Relaxed structures from a DFT study of Al(CH3CH(CH2)CH3)2 adsorbed on Al/Cu-terminated θ-CuAl2(101)

They can include metastable forms and reference structures, such as a clean host or a free molecule. Learned potentials proposed many of the starting structures, and made any amorphous part.

A slab (Al49C8Cu24H18), relaxed in rev-vdW-DF2 with the first 30 atoms held:
99
Lattice="12.0884 0 0 -3.0221 11.6434 0 0 0 25" pbc="T T F"
Al 3.979 2.763 6
Al 10.023 2.763 6
Al 0.957 6.644 6
Al 7.001 6.644 6
Al -2.065 10.525 6
Al 3.979 10.525 6
Cu 0 1.254 6.348
Cu 6.044 1.254 6.348
Cu 3.022 5.135 6.348
Cu 9.066 5.135 6.348
Cu 0 9.016 6.348
Cu 6.044 9.016 6.348
Al 0.957 3.626 6.696
Al 7.001 3.626 6.696
Al 3.979 7.507 6.696
Al 10.023 7.507 6.696
Al 0.957 11.388 6.696
Al 7.001 11.388 6.696
Al 2.065 1.235 7.896
Al 8.11 1.235 7.896
Al -0.957 5.116 7.896
Al 5.088 5.116 7.896
Al 2.065 8.997 7.896
Al 8.11 8.997 7.896
Cu 3.022 3.607 8.244
Cu 9.066 3.607 8.244
Cu 0 7.488 8.244
Cu 6.044 7.488 8.244
Cu 3.022 11.369 8.244
Cu 9.066 11.369 8.244
Al 5.073 2.081 8.591
Al 11.117 2.084 8.591
Al 2.043 5.956 8.58
Al 8.087 5.96 8.589
Al 5.069 9.846 8.58
Al -0.958 9.852 8.604
Al 3.981 7.447 9.74
Al 10.027 7.444 9.748
Al 7.013 11.33 9.745
Al 0.973 3.556 9.765
Al 7.011 3.565 9.765
Al 0.99 11.335 9.781
Cu 9.053 2.037 10.148
Cu -0.023 5.915 10.143
Cu 3.005 9.805 10.136
Cu 9.059 9.8 10.142
Cu 3.013 2.033 10.155
Cu 6.029 5.926 10.153
Al 0.981 0.481 10.505
Al 7.002 0.491 10.516
Al 3.999 4.359 10.504
Al 10.025 4.361 10.507
Al 0.967 8.247 10.487
Al 7.023 8.248 10.503
Al 5.05 1.999 11.647
Al 2.015 5.861 11.6
Al 5.066 9.764 11.588
Al 11.092 1.98 11.65
Al 8.063 5.869 11.662
Al -1.009 9.741 11.671
Cu 3.062 0.407 12.048
Cu 9.088 0.42 12.033
Cu 0.022 4.294 12.031
Cu 6.068 4.306 12.047
Cu 3.062 8.186 12.018
Cu 9.087 8.181 12.033
Al -1.374 6.381 12.323
Al 4.676 6.381 12.327
Al 7.73 10.294 12.323
Al 1.656 2.491 12.354
Al 7.71 2.511 12.352
Al 1.642 10.208 12.364
H 0.22 7.448 14.165
H 6.275 8.503 14.309
Al 3.113 8.569 14.417
H 4.821 10.494 14.777
H 0.357 9.716 15.229
H 2.241 6.383 15.324
C 0.394 7.524 15.264
C 5.946 8.721 15.349
C 4.633 9.526 15.277
H 5.011 6.739 15.542
C 1.906 7.424 15.508
H -1.236 8.968 15.484
H 7.227 10.485 15.513
H -0.022 5.398 15.556
H -1.456 6.444 15.728
C -0.162 8.874 15.717
C -0.372 6.375 15.926
H 8.018 8.968 16.016
C 7.064 9.522 16.023
H 6.692 6.807 16.103
C 5.751 7.377 16.057
H 4.309 9.773 16.308
H 2.12 7.622 16.577
H -0.04 8.994 16.807
H -0.227 6.396 17.018
H 5.395 7.53 17.089
H 6.803 9.74 17.071

A slab (Al49C8Cu24H18), relaxed in rev-vdW-DF2 with the first 30 atoms held:
99
Lattice="12.0884 0 0 -3.0221 11.6434 0 0 0 25" pbc="T T F"
Al 3.979 2.763 6
Al 10.023 2.763 6
Al 0.957 6.644 6
Al 7.001 6.644 6
Al -2.065 10.525 6
Al 3.979 10.525 6
Cu 0 1.254 6.348
Cu 6.044 1.254 6.348
Cu 3.022 5.135 6.348
Cu 9.066 5.135 6.348
Cu 0 9.016 6.348
Cu 6.044 9.016 6.348
Al 0.957 3.626 6.696
Al 7.001 3.626 6.696
Al 3.979 7.507 6.696
Al 10.023 7.507 6.696
Al 0.957 11.388 6.696
Al 7.001 11.388 6.696
Al 2.065 1.235 7.896
Al 8.11 1.235 7.896
Al -0.957 5.116 7.896
Al 5.088 5.116 7.896
Al 2.065 8.997 7.896
Al 8.11 8.997 7.896
Cu 3.022 3.607 8.244
Cu 9.066 3.607 8.244
Cu 0 7.488 8.244
Cu 6.044 7.488 8.244
Cu 3.022 11.369 8.244
Cu 9.066 11.369 8.244
Al 5.07 2.086 8.58
Al 11.123 2.087 8.602
Al 2.052 5.96 8.592
Al 8.096 5.964 8.592
Al -0.979 9.837 8.578
Al 5.069 9.843 8.59
Al 0.96 11.328 9.735
Al 0.985 3.572 9.774
Al 7.017 3.563 9.754
Al 3.987 7.449 9.762
Al 10.04 7.436 9.763
Al 7.007 11.324 9.757
Cu 3.004 2.044 10.136
Cu 6.031 5.92 10.147
Cu 9.042 9.795 10.142
Cu 9.056 2.038 10.15
Cu -0.009 5.915 10.151
Cu 3.009 9.807 10.15
Al 0.961 0.483 10.476
Al 7.023 0.483 10.504
Al 3.978 4.376 10.516
Al 10.045 4.361 10.505
Al 0.977 8.241 10.51
Al 7.005 8.247 10.507
Al 5.061 2 11.589
Al 8.071 5.866 11.647
Al -1.001 9.746 11.586
Al 11.075 1.974 11.672
Al 2.026 5.882 11.652
Al 5.043 9.749 11.661
Cu 3.059 0.422 12.007
Cu 9.084 0.414 12.039
Cu 0.036 4.29 12.043
Cu 6.07 4.302 12.028
Cu 3.042 8.191 12.047
Cu 9.09 8.177 12.028
Al 1.623 2.437 12.339
Al 7.704 2.503 12.349
Al 4.694 6.409 12.34
Al 1.665 10.277 12.329
Al 7.705 10.268 12.343
Al -1.368 6.367 12.353
H 3.841 3.693 14.211
H -0.888 9.344 14.316
Al 2.888 0.75 14.409
H 5.22 1.692 14.948
H -2.399 11.283 14.868
C 3.919 3.405 15.284
C -1.403 11.175 15.339
C 4.211 1.895 15.357
H 6.008 4.033 15.382
C -1.006 9.689 15.367
H 1.742 3.197 15.493
H 9.039 8.929 15.465
H 1.151 10.045 15.577
H 4.848 5.318 15.806
C 5.053 4.237 15.89
H 2.354 4.818 15.876
C 2.585 3.744 15.953
H -1.818 7.75 15.979
C -2.094 8.817 16
H 0.633 8.419 16.07
C 0.339 9.48 16.068
H 4.244 1.582 16.419
H -1.514 11.54 16.38
H 2.611 3.476 17.023
H 5.177 3.996 16.958
H -2.257 9.107 17.051
H 0.287 9.82 17.116

A slab (Al49C8Cu24H18), relaxed in rev-vdW-DF2 with the first 30 atoms held:
99
Lattice="12.0884 0 0 -3.0221 11.6434 0 0 0 25" pbc="T T F"
Al 3.979 2.763 6
Al 10.023 2.763 6
Al 0.957 6.644 6
Al 7.001 6.644 6
Al -2.065 10.525 6
Al 3.979 10.525 6
Cu 0 1.254 6.348
Cu 6.044 1.254 6.348
Cu 3.022 5.135 6.348
Cu 9.066 5.135 6.348
Cu 0 9.016 6.348
Cu 6.044 9.016 6.348
Al 0.957 3.626 6.696
Al 7.001 3.626 6.696
Al 3.979 7.507 6.696
Al 10.023 7.507 6.696
Al 0.957 11.388 6.696
Al 7.001 11.388 6.696
Al 2.065 1.235 7.896
Al 8.11 1.235 7.896
Al -0.957 5.116 7.896
Al 5.088 5.116 7.896
Al 2.065 8.997 7.896
Al 8.11 8.997 7.896
Cu 3.022 3.607 8.244
Cu 9.066 3.607 8.244
Cu 0 7.488 8.244
Cu 6.044 7.488 8.244
Cu 3.022 11.369 8.244
Cu 9.066 11.369 8.244
Al 5.068 2.081 8.589
Al 11.109 2.076 8.577
Al 2.046 5.965 8.58
Al 8.107 5.972 8.6
Al -0.971 9.841 8.592
Al 5.072 9.846 8.588
Al 0.957 3.568 9.737
Al 3.99 7.45 9.742
Al 7.007 3.564 9.75
Al 10.055 7.452 9.781
Al 0.967 11.328 9.765
Al 7.017 11.316 9.759
Cu 3.008 2.045 10.149
Cu 9.042 2.034 10.145
Cu -0.019 5.924 10.139
Cu 6.037 5.92 10.143
Cu 3.007 9.8 10.147
Cu 9.056 9.795 10.154
Al 0.979 0.475 10.51
Al 7 0.482 10.507
Al 3.998 4.37 10.502
Al 10.032 4.364 10.485
Al 7.025 8.242 10.503
Al 0.954 8.255 10.516
Al 11.09 1.985 11.582
Al 2.042 5.885 11.587
Al -0.995 9.762 11.649
Al 5.039 1.991 11.662
Al 8.055 5.856 11.673
Al 5.044 9.739 11.65
Cu 3.047 0.427 12.046
Cu 9.084 0.408 12.019
Cu 0.04 4.304 12.021
Cu 6.059 4.302 12.034
Cu 3.041 8.184 12.03
Cu 9.103 8.169 12.048
Al 1.673 2.519 12.32
Al 7.691 2.505 12.328
Al 4.706 6.417 12.321
Al -1.396 6.316 12.364
Al 7.695 10.247 12.352
Al 1.665 10.275 12.354
H 10.376 2.167 14.15
Al 0.104 4.712 14.413
H 3.274 5.034 14.367
H 1.568 6.833 14.697
H 0.59 1.582 14.935
H 11.541 0.252 15.243
C 10.605 2.228 15.24
C 1.488 5.875 15.245
C 2.89 5.253 15.388
C -0.305 1.294 15.512
H 3.919 7.177 15.492
H 2.221 3.177 15.639
C 10.946 3.686 15.577
H 10.016 4.289 15.578
H 9.094 0.709 15.683
H 8.486 2.383 15.75
C 9.353 1.74 15.974
C 3.871 6.227 16.047
C 2.853 3.925 16.148
H 4.889 5.805 16.094
H 3.86 3.49 16.244
H 1.109 6.134 16.255
H -0.031 1.315 16.58
H -0.749 3.744 16.612
H 9.512 1.76 17.065
H 3.55 6.457 17.076
H 2.445 4.067 17.163

A slab (Al49C8Cu24H18), relaxed in rev-vdW-DF2 with the first 30 atoms held:
99
Lattice="12.0884 0 0 -3.0221 11.6434 0 0 0 25" pbc="T T F"
Al 3.979 2.763 6
Al 10.023 2.763 6
Al 0.957 6.644 6
Al 7.001 6.644 6
Al -2.065 10.525 6
Al 3.979 10.525 6
Cu 0 1.254 6.348
Cu 6.044 1.254 6.348
Cu 3.022 5.135 6.348
Cu 9.066 5.135 6.348
Cu 0 9.016 6.348
Cu 6.044 9.016 6.348
Al 0.957 3.626 6.696
Al 7.001 3.626 6.696
Al 3.979 7.507 6.696
Al 10.023 7.507 6.696
Al 0.957 11.388 6.696
Al 7.001 11.388 6.696
Al 2.065 1.235 7.896
Al 8.11 1.235 7.896
Al -0.957 5.116 7.896
Al 5.088 5.116 7.896
Al 2.065 8.997 7.896
Al 8.11 8.997 7.896
Cu 3.022 3.607 8.244
Cu 9.066 3.607 8.244
Cu 0 7.488 8.244
Cu 6.044 7.488 8.244
Cu 3.022 11.369 8.244
Cu 9.066 11.369 8.244
Al 5.085 2.09 8.603
Al 11.113 2.084 8.581
Al 2.051 5.965 8.591
Al 8.095 5.963 8.591
Al -0.979 9.841 8.589
Al 5.065 9.837 8.581
Al 0.968 3.568 9.745
Al 0.961 11.326 9.748
Al 7.002 11.329 9.741
Al 7.032 3.576 9.776
Al 3.994 7.439 9.765
Al 10.033 7.448 9.766
Cu 3.014 2.039 10.141
Cu 9.048 2.043 10.135
Cu -0.015 5.919 10.148
Cu 2.998 9.797 10.143
Cu 6.034 5.917 10.153
Cu 9.05 9.809 10.154
Al 0.978 0.486 10.503
Al 7.011 0.484 10.486
Al 3.999 4.366 10.504
Al 10.023 4.372 10.516
Al 0.958 8.243 10.507
Al 7.019 8.243 10.505
Al 11.108 2.001 11.59
Al 8.07 5.882 11.646
Al 5.036 9.744 11.605
Al 5.034 1.982 11.666
Al 2.023 5.863 11.651
Al -1.004 9.752 11.662
Cu 3.042 0.42 12.032
Cu 9.104 0.425 12.021
Cu 0.021 4.301 12.033
Cu 6.078 4.293 12.044
Cu 3.043 8.178 12.033
Cu 9.088 8.189 12.047
Al 1.685 2.532 12.324
Al 7.685 2.457 12.349
Al 1.647 10.262 12.324
Al 7.697 10.266 12.331
Al -1.358 6.393 12.352
Al 4.676 6.375 12.355
H 3.178 11.451 14.156
H 0.182 0.827 14.325
Al 9.103 0.877 14.416
H 10.801 2.811 14.752
H 6.385 2.084 15.201
C 10.616 1.851 15.267
H 5.166 10.35 15.334
C 3.346 11.534 15.256
C -0.157 1.054 15.36
H 4.773 1.376 15.448
H 1.113 2.826 15.514
C 4.854 11.399 15.51
H 2.876 9.423 15.571
H 7.978 10.716 15.564
C 5.842 1.258 15.692
H 1.467 10.506 15.716
C 2.546 10.412 15.925
H 1.908 1.318 16.042
C 0.952 1.868 16.034
H -2.432 10.792 16.134
C 8.715 11.359 16.078
H 10.284 2.113 16.293
H 5.068 11.601 16.578
H 5.957 1.385 16.781
H 2.683 10.444 17.018
H 0.68 2.097 17.077
H 8.352 11.519 17.107

A slab (Al49C8Cu24H18), relaxed in rev-vdW-DF2 with the first 30 atoms held:
99
Lattice="12.0884 0 0 -3.0221 11.6434 0 0 0 25" pbc="T T F"
Al 3.979 2.763 6
Al 10.023 2.763 6
Al 0.957 6.644 6
Al 7.001 6.644 6
Al -2.065 10.525 6
Al 3.979 10.525 6
Cu 0 1.254 6.348
Cu 6.044 1.254 6.348
Cu 3.022 5.135 6.348
Cu 9.066 5.135 6.348
Cu 0 9.016 6.348
Cu 6.044 9.016 6.348
Al 0.957 3.626 6.696
Al 7.001 3.626 6.696
Al 3.979 7.507 6.696
Al 10.023 7.507 6.696
Al 0.957 11.388 6.696
Al 7.001 11.388 6.696
Al 2.065 1.235 7.896
Al 8.11 1.235 7.896
Al -0.957 5.116 7.896
Al 5.088 5.116 7.896
Al 2.065 8.997 7.896
Al 8.11 8.997 7.896
Cu 3.022 3.607 8.244
Cu 9.066 3.607 8.244
Cu 0 7.488 8.244
Cu 6.044 7.488 8.244
Cu 3.022 11.369 8.244
Cu 9.066 11.369 8.244
Al 5.073 2.084 8.591
Al 11.117 2.081 8.591
Al 2.042 5.96 8.589
Al 8.087 5.956 8.58
Al -0.975 9.846 8.58
Al 5.085 9.852 8.603
Al 3.982 7.445 9.747
Al 10.024 7.447 9.739
Al 0.968 11.331 9.745
Al 0.967 3.566 9.765
Al 7.016 3.557 9.764
Al 7.032 11.337 9.777
Cu 3.007 2.038 10.148
Cu 6.02 5.915 10.143
Cu 3.014 9.801 10.141
Cu 9.048 9.805 10.135
Cu 9.056 2.035 10.154
Cu -0.016 5.927 10.153
Al 0.956 0.491 10.516
Al 7.022 0.484 10.504
Al 3.98 4.361 10.507
Al 10.041 4.36 10.504
Al 0.978 8.248 10.503
Al 7.01 8.247 10.485
Al 11.093 2 11.646
Al 8.057 5.861 11.602
Al -0.98 9.764 11.588
Al 5.045 1.981 11.651
Al 2.018 5.87 11.662
Al 5.034 9.744 11.666
Cu 3.043 0.42 12.033
Cu 9.101 0.411 12.045
Cu 0.022 4.307 12.047
Cu 6.064 4.296 12.032
Cu 3.042 8.182 12.031
Cu 9.103 8.186 12.017
Al -1.371 6.382 12.327
Al 4.667 6.38 12.32
Al 1.685 10.294 12.323
Al 1.664 2.512 12.352
Al 7.699 2.493 12.354
Al 7.686 10.216 12.352
H 6.191 7.558 14.129
H 0.17 8.544 14.295
Al 9.099 8.6 14.413
H -1.29 10.527 14.771
C 6.353 7.63 15.23
H 6.391 9.823 15.196
H 8.161 6.429 15.306
C -0.154 8.76 15.337
C -1.47 9.558 15.272
H 4.77 9.128 15.422
H 5.859 5.521 15.524
H -1.083 6.777 15.534
C 7.858 7.479 15.491
H 1.12 10.529 15.492
H 4.461 6.617 15.672
C 5.835 8.999 15.674
C 5.538 6.511 15.885
C -0.34 7.415 16.044
H 1.921 9.015 15.99
C 0.966 9.566 16.003
H 0.602 6.846 16.083
H -1.79 9.804 16.305
H 8.066 7.666 16.563
H 5.943 9.114 16.766
H 5.669 6.531 16.979
H -0.689 7.566 17.079
H 0.711 9.782 17.053
